* Mo(110), with half a layer of O in threefold hollows (2×1), C atom (bonded to O and W; one of 5 alike) of intact adsorbed W(CO)6, coverage 0.89 per nm²: r2SCAN on r2SCAN+rVV10 geometries (remark: at best metastable, as a reacted form is lower; a charge-transfer final state, so the main line may lie higher) final-state Bader charge of C, including the core-hole charge 0.20 e, adsorbate Bader electron gain in the core-hole state (overstates charge transfer) 0.85
* dried a-SiO2 with strained, exposed Si atoms and 1.4 free OH groups per nm², C atom (in C3H5O2; bonded to 2 O and C) of reacted EtCOOH (split into C3H5O2 (on Si) and H (on O)), coverage 0.69 per nm²: r2SCAN on r2SCAN+rVV10 geometries (remark: one small patch, and a learned potential made the glass; the surface is metastable, as it has a lower form; other products may be lower; less sure, as electrons probably drifted into a level that the hole pulls down) final-state Bader charge of C, including the core-hole charge 0.48 e, adsorbate Bader electron gain in the core-hole state (overstates charge transfer) 0.12
* hydroxylated monoclinic HfO2(-111), with 2.3 terminal OH and 2.3 bridging OH per nm², C atom (in C6H15HfN2; bonded to 3 H and C; C-C 1.53 Å) of the adsorbed product of the step O-Hf(NEtMe)3* → O-Hf(NEtMe)(NMeCHMe)* + HNEtMe (earlier: Hf(NEtMe)4 binds at O-H and loses NEtMe as HNEtMe), coverage 0.76 per nm²: r2SCAN on r2SCAN+rVV10 geometries (remark: the product may have lower forms) Bader charge on C in the ground state -0.02 e, final-state Bader charge of C, including the core-hole charge -1.11 e, adsorbate Bader electron gain in the core-hole state (overstates charge transfer) 0.17
* bare C54-TiSi2(001), C atom (bonded to 3 H and N; one of 3 alike) of intact adsorbed NMe3, coverage 0.64 per nm²: r2SCAN on r2SCAN+rVV10 geometries (remark: the thin slab distorts; the surface is metastable, as it has a lower form) Bader charge on C in the ground state 0.27 e, final-state Bader charge of C, including the core-hole charge -0.83 e, adsorbate Bader electron gain in the core-hole state (overstates charge transfer) 0.31, initial-state ΔBE(C 1s) range across like atoms (max − min) 0.11 eV